zirconium pyroarsenate in P2₁/c, #14; DD-r2SCANH with spin-orbit coupling; excess of the least direct gap over the band gap by DD-r2SCANH 0.02 eV
B₄O₅S in P1, #1; DD-r2SCANH; excess of the least direct gap over the band gap by DD-r2SCANH 0.23 eV
CuAlSiSe₄ in I4̄, #82; DD-r2SCANH with spin-orbit coupling; excess of the least direct gap over the band gap by DD-r2SCANH 0.00 eV
BaIn2O4 in Pnma; DD-r2SCANH with spin-orbit coupling; excess of the least direct gap over the band gap by DD-r2SCANH 0.13 eV